Au/BAs (110) contact | r²SCAN with HSE06 band edges (remark: this method failed a lab check: a barrier's change between two contacts on one III–V crystal; this method failed a lab check: a barrier's change between two nitrides or other such compounds on Si or Ge) | n-type SBH 1.30 eV | p-type SBH 0.464 eV
monoclinic Al₂O₃ (100)/ZnGeP₂ (101) interface | r²SCAN+rVV10 | ideal work of separation 0.399 J/m² | minimum distance across the interface d_min 2.00 Å | dipole-induced potential shift at the interface -0.360 eV